DFT results

CaZrNi2As2 (space group P-3m1) / r2SCAN meta-GGA / G: 54 GPa / Young's modulus of elasticity: 140 GPa
Ti7Sn3O20 (space group No. 65) / evGW0 from r2SCAN / evGW0 direct band gap: 3.79 eV